Computed values

When the reaction APTES → SiC9H23NO3(H)* (in which the surface's O-H bond parts, with what it took from the surface in brackets; APTES = (3-aminopropyl)triethoxysilane) on amorphous SiO2 with 4.1 OH per nm² (1.45 nm² cell, gas at 10 Pa) is calculated with transition-state theory on ωB97M-V//r2SCAN+rVV10 (remark: r2SCAN+rVV10 missed its lab check on sticking probabilities; no saddle was found; one patch of a glass that a learned potential made; the slab has a lower form), the log10 of the one-way (forward) rate per site in s⁻¹ at 250 °C, with no reverse reaction is 4.2.
We ran transition-state theory on optB88-vdW//r2SCAN+rVV10 on the reaction Hf(MeCp)2Me(OMe) → Hf(MeCp)2(OMe)* + Me* (Hf(MeCp)2Me(OMe) = methoxo(methyl)bis(methylcyclopentadienyl)hafnium) at a full inhibitor layer of acetylacetone (enol) (bound by Hacac → C5H7O2* + ½ H2; 2.7 per nm²), less one molecule per cell, on clean W(110) surface (1.48 nm² supercell, gas pressure 10 Pa) (remark: not checked against measurements; no saddle was found; the products lie above the transition state; with estimated vibrations) and found that its log10 of the one-way (forward) rate per site in s⁻¹ at 250 °C, with no reverse reaction is -0.8.
When the reaction MoOF4 → MoOF3* + F* at a full inhibitor layer of aniline (bound by aniline → C6H6N* + ½ H2; 2.6 per nm²), less one molecule per cell, on clean Mo(110) surface (1.54 nm² supercell, gas pressure 10 Pa) is calculated with transition-state theory on optB88-vdW//r2SCAN+rVV10 (remark: not checked against measurements; from a constrained structure, not a true saddle; with estimated vibrations), the log10 of the one-way (forward) rate per site in s⁻¹ at 400 °C, with no reverse reaction is 4.2.